Calculated properties

compound  symmetry  case  theory  remark  result
(0001) surface of β-Si3N4 with 6.0 OH and 6.0 NH groups per square nanometre  -  reaction C4H12NSi* + H2O → C4H13NOSi + H* at a full inhibitor layer of bis(dimethylamino)dimethylsilane (bound by SiMe2(NMe2)2 + H* → SiC4H12N* + C2H7N; 2.0 per nm²), in-plane cell area 1.50 nm², pressure of the gas 10 Pa  transition-state theory on rev-vdW-DF2//r²SCAN+rVV10  r2SCAN+rVV10 missed its lab check on layers' densities and losses; the slab has a lower form  Arrhenius activation energy of the reaction from the adsorbed state (250 °C) 1.36 eV; log10 of the rate constant of the reaction from the adsorbed state in s⁻¹ (250 °C) -1.3; log10 of the reverse rate constant in s⁻¹ (250 °C) -2.8; Arrhenius activation energy of desorption of the gaseous product (250 °C) 0.84 eV; log10 of the rate constant of desorption of the gaseous product in s⁻¹ (250 °C) 9.9; log10 of the reaction probability per collision (250 °C) -15.7
Pt  #225  H adatom on the (111) surface, unreconstructed vicinal (332), close-packed B-type steps (triangular microfacet), terrace width 12.8 Å, one H per 8.3 Å of step length, H at a step site bound to 2 step-edge Pt  GGA-PBEsol  converged only to about 0.04 eV  change in the work function from the clean surface's 0.05 eV
HfO2 (Pbcn, SG 60) with tin at 18.8% of cation sites  -  fully relaxed, single Hf26Sn6O64 SQS  r²SCAN+rVV10  not checked against measurements  computed band gap (counting any defect levels) 4.63 eV
bare Ru(0001)  -  (2,4-dimethylpentadienyl)(ethylcyclopentadienyl)ruthenium adsorbed on a full inhibitor layer of 3-hexyne (bound by hexyne → C6H9* + ½ H2; 3.2 per nm²), 1.57 nm² cell, gas at 10 Pa  transition-state theory on optB88-vdW//r²SCAN+rVV10  not checked against measurements; with estimated vibrations  log10 of the equilibrium fractional coverage by the intact molecule, ignoring reactions (250 °C) -7.4
2×1-reconstructed Si(001), otherwise H-terminated  -  reaction GeH4(g) → GeH3* + H* (dissociative adsorption) at neighbouring atoms of two dimers in one row (bare Si and bare Si), A = 2.36 nm² per surface cell  r²SCAN+rVV10  -  length of the new Ge-Si bond in the product 2.37 Å; length of the new H-Si bond in the product 1.49 Å
amorphous InGaZnO4 of low density (5.53 g/cm³)  -  In atom (with a share of the trapped electrons; neighbours O at 2.14, 2.20, 2.20 and 2.47 Å; nearest metal Ga at 2.60 Å; 1.71 Å from the defect) at an O vacancy (charge 0; the missing O was bonded to 1 In and 2 Ga; nearest metals Ga at 1.5 Å, In at 1.7 Å, Ga at 2.5 Å, Zn at 3.3 Å and In at 3.4 Å)  LAK on r²SCAN geometries  such values missed their lab check, which had only other elements; a learned potential made the glass  quadrupole coupling C_Q of ¹¹⁵In 370 MHz; field-gradient asymmetry η 0.35
first transition state in the aqueous cleavage of the Si-O bond of Si(OH)3-OPO(OH)2 (a cluster model of phosphosilicate glass) by F⁻  -  3 further explicit waters, etchant at 1 mol/L, associative path; at this point: Si-F forms and H transfer  ωB97M-V/SMD//B3LYP-D4  -  Si-O Wiberg bond order (bond to the leaving group) 0.63; intrinsic atomic orbital charge on the central Si 1.92 e; intrinsic atomic orbital charge on the leaving O -0.98 e; Si-F Wiberg bond order (forming bond) 0.23
ordered Sc0.125Al0.875N  #8  W_i defect, ordered alloy  HSE06  a lower state may be missing; spin-orbit coupling matters here, and is left out; less sure for a partly filled d or f shell; an unsure finite-size correction; the host's gap may be too narrow; this method missed its lab check  transition level above valence band (+6/+5) 0.60 eV; transition level below conduction band (+6/+5) 4.78 eV